Calculated properties

Calculations on Cl8H2KNb [P-1, triclinic] with HSE06 yield a theoretical least direct gap of 3.55 eV and a theoretical band gap with spin-orbit coupling of 3.45 eV.